Ti2MnOs [Fm-3m] was studied in revPBE, where its net magnetization equals 0.12 μB per atom.
Within DFT-PBE, Cu4InBi [P-6m2] is found to have an electronic density of states near the Fermi level (within about 0.2 eV) of 0.331 states/eV per atom.
Ag1 Be1 P1 [P4/nmm] was studied in DFT-PBE, where its heat of formation equals -0.03 eV/atom.
As measured, Pb0.5Sr0.5TiO3 (alloy) has an optical gap of 3.55 eV (film). Within DFT-PBEsol, PbSrTi2O6 [P4/mmm] (on the lattice of BaSrTi2O6) is found to have a theoretical energy band gap of 1.52 eV.
IrCuSbAs [P3m1] was studied in PET-OMat-S (machine-learned potential), where its elastic constant C11 equals 128.2 GPa, its elastic constant C12 equals 86.59 GPa, its elastic constant C13 equals 69.06 GPa, its elastic constant C33 equals 165.1 GPa and its elastic constant C44 equals 1.04 GPa.
Within MACE-MPA-0 (machine-learned potential), Al1 Cu2 In1 S4 [P3̄m1] is found to have an average volume per atom of 21.0 Å³/atom.
Cu2 Ge2 La1 [I4/mmm] was studied in LAK, where its electronic density of states near the Fermi level (within about 0.2 eV) equals 0.270 states/eV per atom.
Within DFT-PBEsol, As4 Ba1 Ca1 Mg4 [P2/m] (-2.4% biaxial strain in the (001) plane) is found to have a softest optical mode frequency at q = 0 (negative if unstable) of 90.20 cm^-1.